First-principles data

We ran optB88-vdW on the (11-20) surface of Pt2Ag (P-3m1) (12.4 Å film) and found that its work function is 5.17 eV.
When MoTiC(11-20) (R3m, #160) (6.0 Å film) is calculated with DFT (PBEsol), the work function is 3.46 eV.
When a (010)-cut slab of Hf4O (about 14 Å thick) is calculated with rev-vdW-DF2, the work function is 3.58 eV.
When Al5CuMn4(110) (P4/mmm, #123) (7.8 Å film) is calculated with DFT (PBEsol), the work function is 4.62 eV.
When Cu4Pt(001) (I4/m, #87) (5.5 Å film) is calculated with HSE06 hybrid DFT (remark: doubtful: the k-mesh, or the interpolation on it, may be too coarse), the work function is 4.76 eV.
We ran DFT (PBEsol) on Cu9Ag(110) (Pmmm, #47) (8.3 Å film) and found that its work function is 4.84 eV.
When Ni3Co(110) (P4/mmm, #123) (5.2 Å film) is calculated with vdW-DF2, the work function is 4.64 eV.
We ran HSEsol on a (110) film of Mg3RhCu2 (about 9 Å thick, with Zn for the outermost Mg) and found that its work function is 4.42 eV.
We ran r2SCAN meta-GGA on the (001) surface of pyrite PdN2 (Pa-3) (7.3 Å film) (remark: doubtful) and found that its work function is 3.93 eV.
When PdK2S2(100) (Immm, #71) (9.0 Å film) is calculated with r2SCAN meta-GGA, the work function is 2.70 eV.
We ran r2SCAN meta-GGA on FeGeOS(010) (P212121, #19) (7.2 Å film) (remark: doubtful) and found that its work function is 4.84 eV.
When RhLa2As2(11-20) (P63/mmc, #194) (4.2 Å film) is calculated with r2SCAN meta-GGA, the work function is 3.60 eV.
When Cu5Pt4(001) (I4/mmm, #139) (3.8 Å film) is calculated with r2SCAN+SOC, the work function is 5.20 eV.
We ran DFT (PBEsol) on Cr4V5(110) (I4/mmm, #139) (12.3 Å film) and found that its work function is 4.90 eV.
When a (110)-cut slab of IrMnCrSi (about 8 Å thick, with Nb for the outermost Cr) is calculated with r2SCAN meta-GGA (remark: doubtful), the work function is 4.54 eV.
We ran r2SCAN+SOC on TiZrN(010) (Pmmn, #59) (10.3 Å film) and found that its work function is 3.14 eV.
When Hf2N(001) (Pnnm, #58) (9.6 Å film) is calculated with LDA+SOC, the work function is 3.53 eV.
We ran rVV10 on a 2D slab of SbP (P-1, #2) (4 layers) (remark: doubtful) and found that its work function is 4.58 eV.
We ran r2SCAN+SOC on CuHf4P(101) (P4/mcc, #124) (6.0 Å film) and found that its work function is 3.62 eV.
When PtIr5(010) (Cmmm, #65) (11.6 Å film) is calculated with DFT (PBEsol), the work function is 5.67 eV.
When a 2D slab of SnWS4 (C2/m, #12) (4 layers) is calculated with r2SCAN+rVV10, the work function is 6.08 eV.
We ran HSE06 hybrid DFT on Ir2FeTi3(101) (P4/mmm, #123) (5.6 Å film) and found that its work function is 3.66 eV.
When SnRhLa(10-10) (P-62m, #189) (19.3 Å film) is calculated with r2SCAN+SOC, the work function is 2.65 eV.
We ran r2SCAN meta-GGA on SnCu5(100) (Cmmm, #65) (5.7 Å film) and found that its work function is 4.63 eV.
When Ir3Zr2Mg(101) (P4/mmm, #123) (12.4 Å film) is calculated with HSE06 hybrid DFT, the work function is 3.54 eV.
We ran HISS on ZnPt2Ge2(11-20) (P-3m1, #164) (8.6 Å film) and found that its work function is 4.59 eV.
We ran HSE12s on Mo5NbTa2(100) (I4/mmm, #139) (11.2 Å film) and found that its work function is 4.59 eV.
When PtNb2(101) (I4/mcm, #140) (10.0 Å film) is calculated with DFT (PBEsol) (remark: doubtful: this method may have relaxed the cell to another structure than the given one), the work function is 4.38 eV.
When IrPTe(010) (Pmn21, #31) (9.8 Å film) is calculated with TM, the work function is 4.77 eV.
When the (100) surface of CaZnAl (Imm2) (4.5 Å film) is calculated with HSE06 hybrid DFT (remark: doubtful), the work function is 3.35 eV.
When the (100) surface of Sc3PdO (I4/mcm) (9.0 Å film) is calculated with HSE06 hybrid DFT, the work function is 2.92 eV.
We ran r2SCAN meta-GGA on FeCaBa2O6(110) (Fm-3m, #225) (8.7 Å film) and found that its work function is 4.99 eV.